Calculated properties

Formula  Symmetry  Case  Functional  Remark  Net magnetic moment [μB/atom]
CrRhNi2  F222  ε_biax = +1.2% in the (001) plane  DFT-r2SCAN  doubtful  0.00